| compound | symmetry | case | method | remark | result |
|---|---|---|---|---|---|
| tetragonal Fe5Co4Ni | P4/mmm | - | MACE-MPA-0 (machine-learned potential) | - | heat of formation 0.0 eV/atom |
| rhombohedral Ga3AlPSb3 | R3m | biaxially strained by +0.5% in the (0001) plane | DFT (LDA) | - | computed band gap E_g 0.0 eV |
| trigonal In4Ga2P5As | P3m1 | uniaxial strain ∥ [1-100]: +4.5% | DFT-r2SCAN | - | total energy per atom referenced to zero strain 14.62 meV per atom; applied uniaxial stress (σ > 0 for tension) 4.324 GPa |
| BaGe3O4 | P-62c | - | MACE-MPA-0 (machine-learned potential) | without LO-TO splitting | highest phonon wavenumber at q = 0 (without LO–TO splitting) 618 cm^-1 |
| orthorhombic Ti3Pt3Ge2Si | Imm2 | biaxially strained by +1.6% in the (001) plane | DFT-r2SCAN | - | CBM effective mass 0.55 m0 |
| trigonal H2Ca2O3 | P-3m1 | uniaxial [11-20] strain of +1.6%, laterally clamped | DFT-HSE06 | - | CBM effective mass 0.50 m0 |
| orthorhombic ZrNiSi3 | Cmmm | at 3 GPa | optB86b-vdW | - | density of states within about 0.2 eV of the Fermi energy 0.209 states/eV per atom |
| tetragonal AsS2 | P42nm | - | r2SCAN+D3(BJ) | - | density ρ 2.711 g/cm3; avg. NN distance r_NN 2.138 Å; a-axis length 13.96 Å; c 3.497 Å; average distance from the As site to its 2 nearest neighbors 2.229 Å |
| TiRuNi3Al3 | Amm2 | - | DFT-r2SCAN | - | density of states within about 0.2 eV of the Fermi energy 0.600 states/eV per atom |
| FeRh4ZnCd2 | P4/mmm | on the lattice of FeRh4ZnIn2 | HSE12 | - | magnetic moment per atom 0.7 Bohr magnetons per atom |
| triclinic Cd4Hf3SnO12 | P-1 | - | N12-SX | - | computed band gap E_g 3.9 eV |
| tetragonal CaAl2Te4 | I422 | biaxially strained by +2% in the (110) plane | DFT-HSE06 | - | out-of-plane strain ε_⊥ for the (110) orientation -1.134 % |